{"formula": "C12Br8N4S2", "sg": "#12", "case": "in the unit cell of C12Cl8N4S2", "xc": "SOGGA", "remark": "doubtful: the gap is so narrow that the bands may be crossed or inverted", "calculated lowest direct band-gap energy E_dir [eV]": 0.048}
{"formula": "KNbO3", "sg": "P4mm", "case": "-2% biaxial strain in the (110) plane", "xc": "HSE06+BSE", "binding energy E_bind of the lowest momentum-direct exciton [eV]": 0.439, "lowest bright exciton energy [eV]": 3.296, "589 nm refractive index with excitonic contributions included": 2.424, "observed": "unstrained KNbO3 (Amm2): refractive index = 2.3"}